[r²SCAN+rVV10] (101)-oriented alpha-cristobalite SiO2 with 4.9 Q3 Si-OH surface sites per nm², band of the umbrella of CH3 bonded to Si (3 modes per cell) at the reacting site before the step O-SiMe3* + AlMe3 → O-AlMe2* + SiMe4 (earlier: SiMe3(NMe2) binds at O-H and loses NMe2 as HNMe2), A_cell = 1.6 nm² (remark: not checked against measurements): IR intensity per cell from the dynamic dipole normal to the surface = 19 km/mol
[PBE0-D3(BJ) on r²SCAN+rVV10 geometries] amorphous phase of Al2SiO5, reaction Si-O + H2 → Si-H + H-O of one molecule with one Si-O bond, attack on Si with 4 O ligands, at one bond of length 1.57 Å selected for a low TS, leaving O attached to 1 Si and 1 Al at 121° relative to the bond (remark: the same calculation in r2SCAN+rVV10 missed its lab check on reaction energies; a learned potential made the glass; the search is unsure in glasses with a metal; the attacked bond doesn't fully break): overall reaction energy from the free gas molecule and guest-free glass to the product (negative if downhill) = 0.87 eV